First-principles data

| crystal | space group | system | functional | result |
|---|---|---|---|---|
| SrSeO3 | P21/m | - | DFT (r2SCAN) | energy separation to the next conduction band at the CBM 0.82 eV; smallest energy separation to the next band among states near the valence band maximum 0.00 eV; smallest principal effective mass of holes 1.14 mₑ; hole effective mass in the heaviest direction 5.63 mₑ; splitting between the spin-up and spin-down valence band maxima 0.00 eV; vertical energy spacing from the valence band edge to the next band below 0.35 eV |
| ω-WB2 | - | face: (0 0 1), rich: B | DFT (r2SCAN) | E_surf of the energetically preferred (001) termination in the B-rich limit 1.59 J m-2; work function of the most stable (001) termination in the B-rich limit 6.43 eV |
| InTaS2 | P-6m2 | - | r²SCAN+rVV10 | elastic shear modulus 34 GPa; Young's modulus 86 GPa |
| KIn(CN)4 | I41/a | - | derived from HSE06, and from the study of self-trapping (r²SCAN, with the carrier's self-interaction removed), with any spin-orbit correction | calculated bandgap with any SOC correction, minus the depth of the hole polaron level 1.58 eV |
| Nb2V2C3 | C2/m | O interstitial defect | DFT (r2SCAN) | binding energy of a single interstitial O atom 2.68 eV; partial atomic volume of a single added O atom 5.4 Å3; change in the cell's net magnetic moment due to a single oxygen interstitial 0.00 μB |
| Pd3Sn4 | C2/m | B interstitial defect | DFT (r2SCAN) | binding energy of a single interstitial B atom -2.19 eV; partial atomic volume of a single added B atom 10.1 Å3; change in the cell's net magnetic moment due to a single boron interstitial 0.00 μB |
| KCdGeAs2 | P-1 | - | r²SCAN+rVV10, for its lowest face | specific surface energy 0.37 J m-2; ionisation energy (IE) for this crystal face 2.71 eV |
| SrPd2In | P63/mmc | - | r²SCAN+rVV10 | elastic shear modulus 27 GPa; Young's modulus 69 GPa |